Simulation summary

| compound | space group | system | method | remark | result |
|---|---|---|---|---|---|
| Tl$_2$BiAsTe$_4$ | No. 10 | neutral missing Tl atom (site 2 of 2), 32-atom supercell, elemental reference states | optPBE-vdW | doubtful: it includes the strain energy of another functional's geometry | energy of formation 0.96 eV |
| (0001) Ir$_2$In$_3$ surface | No. 164 | 11.0 Å thick film | DFT-r2SCAN | - | electron work function 4.49 eV |
| SnSb$_3$Te$_6$ | No. 8 | atomically thin sheet, 2-layer slab | r²SCAN+D3(BJ) | - | avg. NN distance r$_{NN}$ 3.005 Å; thickness t measured between outermost atomic centres 17.69 Å; average interlayer spacing 10.30 Å |
| LiTiNO | Pmmn | neutral O vacancy, 32-atom cell, from the pure elements | MS-PBEl | doubtful: it includes the strain energy of another functional's geometry | energy of formation 5.70 eV |
| BaAu4As2 | C2/m | - | OFR2 | - | average DOS within approximately ±0.2 eV of the Fermi level 0.276 states/eV per atom |
| (11-20) PtPd$_5$ surface | No. 187 | 4.1 Å thick film | DFT-PBEsol | - | average DOS within approximately ±0.2 eV of the Fermi level 2.608 states/eV per atom |
| SnMoS2Se2 | P1 | Cl substituting for S (site 1 of 4), 1 in 12 | DFT-HSE06 | - | average DOS within approximately ±0.4 eV of the Fermi level 0.207 states/eV per atom |
| Ba2Pt6GaGe | R-3m | neutral Ga-on-Pt antisite, 30-atom cell, from the pure elements | r²SCAN+D3(BJ)-ATM | - | energy of formation 0.47 eV |
| HfZr$_2$TiS$_8$ | No. 8 | neutral missing S atom (site 6 of 8), 24-atom supercell | rVV10 | doubtful: the moment doesn't fit the electron count, so bands are partly filled on this k-mesh | total magnetic moment per cell 1.372 μB; maximum site-projected spin moment 0.211 μB |
| ordered Pt$_2$Ge$_{0.2}$Si$_{0.8}$ | No. 2 | - | DFT-r2SCAN | - | average DOS within approximately ±0.4 eV of the Fermi level 0.229 states/eV per atom |
| Ba2Ag2AsSb | P-6m2 | neutral As vacancy, 24-atom cell, from the pure elements | DFT-PBEsol | - | energy of formation 2.98 eV |
| Ru$_6$CoAg | No. 123 | substitutional Cd on the Ag site, 1/4 substitution | DFT-r2SCAN | - | average DOS within approximately ±0.4 eV of the Fermi level 1.250 states/eV per atom |
| VOs | No. 221 | neutral missing Os atom, 32-atom supercell | DFT-PBEsol | - | average DOS within approximately ±0.4 eV of the Fermi level 1.169 states/eV per atom; spin polarization near the Fermi level 3.80 %; total magnetic moment per cell 1.731 μB; maximum site-projected spin moment 0.176 μB |
| Zr$_3$Pt$_2$AuAl$_3$ | No. 157 | substitutional Pd on the Pt site, 1/6 substitution | DFT (LDA) | - | average DOS within approximately ±0.4 eV of the Fermi level 0.552 states/eV per atom |
| Ta$_3$TiRu$_2$Rh$_2$Co$_4$Al$_4$ | No. 42 | - | DFT-PBEsol | - | V/N 13.5 Å³ per atom |
| RbK2Bi | P-6m2 | - | PET-MAD-S 1.6 (machine-learned potential) | - | V/N 47.3 Å³ per atom |
| (010) TiV$_2$Mn surface | No. 71 | 12.4 Å thick film | DFT-HSE06 | doubtful: it includes the strain energy of another functional's geometry | E$_{surf}$ 2.89 J m-2 |
| (11-20) Hf$_4$InC$_2$Sb surface | No. 187 | 8.3 Å thick film | HLE17 | - | electron work function 4.18 eV |
| Mg$_3$CdCu$_6$Ga$_2$ | No. 156 | - | SevenNet-l3i5 (machine-learned potential) | - | bulk modulus 94 GPa |
| HP-Bi2O3 | P31c | Pd substituting for Bi (5-fold site), 12.5% Pd | DFT-PBEsol | - | calculated E$_{LUMO}$ − E$_{HOMO}$ 0.293 eV |
| Ti$_2$NbRu$_6$Al$_3$ | No. 12 | neutral antisite Ti on the Ru sublattice (next to 4 Al, 1 Nb and 3 Ti), 24-atom supercell, elemental reference states | DFT-HSE06 | doubtful: it includes the strain energy of another functional's geometry | energy of formation 0.83 eV |
| NbMo$_5$PtAg | No. 25 | neutral missing Mo atom (site 3 of 3), 32-atom supercell, elemental reference states | r²SCAN+rVV10+SOC | doubtful: it includes the strain energy of another functional's geometry | energy of formation 1.95 eV |
| MgScPtAu | F-43m | Cd substituting for Au, 1 in 16 | DFT-r2SCAN | - | average DOS within approximately ±0.4 eV of the Fermi level 0.469 states/eV per atom |
| HfTi3C2 | P-3m1 | Mn substituting for Hf, 25% Mn | DFT-PBEsol | - | average DOS within approximately ±0.4 eV of the Fermi level 0.856 states/eV per atom; spin polarization near the Fermi level 0.60 %; total magnetic moment per cell 2.042 μB; maximum site-projected spin moment 1.467 μB |
| (100) CaZn$_2$GaSi surface | No. 119 | 6.0 Å thick film | HSEsol | doubtful: it includes the strain energy of another functional's geometry | E$_{surf}$ 0.99 J m-2 |
| Ta$_5$Ti$_2$C$_7$ | No. 166 | - | PET-OMat-S (machine-learned potential) | - | shear modulus (VRH average) 180.8 GPa; Young's modulus (Voigt–Reuss–Hill average) 451.0 GPa; elastic tensor component C$_{11}$ 529.0 GPa; elastic tensor component C$_{12}$ 171.6 GPa; elastic tensor component C$_{13}$ 193.9 GPa; elastic tensor component C$_{33}$ 497.1 GPa |
| β-SeO$_2$ | - | - | r²SCAN+rVV10 | - | calculated largest eigenvalue gap in the neighborhood of the Fermi level 4.152 eV; calculated E$_{LUMO}$ − E$_{HOMO}$ 4.152 eV |
| (010) Sc$_3$AsTe surface | No. 11 | 3.9 Å thick film | PET-MAD-S 1.6 (machine-learned potential) | - | E$_{surf}$ 1.04 J m-2 |
| (110) InNiSb surface | No. 216 | 8.7 Å thick film | DFT (LDA) | - | calculated band gap 0.00 eV |
| TiCoPtGa | I-4m2 | (100) surface, 7.7 Å film | DFT-r2SCAN | - | average DOS within approximately ±0.2 eV of the Fermi level 0.613 states/eV per atom |
| CaLaNi$_4$In$_2$ | No. 25 | neutral antisite La on the In sublattice (site 1 of 2), 32-atom supercell | MS-B86bl | - | average DOS within approximately ±0.4 eV of the Fermi level 0.722 states/eV per atom |
| (100) HfTi$_2$Ga$_2$ surface | No. 127 | 3.6 Å thick film | HISS | - | electron work function 4.09 eV |